Computed values

crystal, space group, theory, remark, "Ea(H2O(g) dissociative adsorption, this run's XC functional) [eV]"
triclinic Ca4Cd3ZnHf8O24(0 0 1), No. 2, r2SCAN, "on (001), with the saddle 0.42 eV below the gas", 0.00